r²SCAN run on Al2CuIr2MnV2 (space group P-4m2) finished: formation energy = -0.5 eV per atom
r²SCAN run on AlHfRu2 (space group Fm-3m) finished: mean Bader charge on ruthenium atoms = -1.65 e, mean Bader charge on hafnium atoms = 1.59 e, mean Bader charge on aluminum atoms = 1.70 e